- Si2TiZr (Pmc21): SevenNet-0 (machine-learned potential) (remark: without LO-TO splitting) top optical phonon 390 cm-1
- HgSTeZn (Pmm2): PBE lattice constant a 4.227 Å, lattice constant b 4.329 Å, lattice constant c 6.114 Å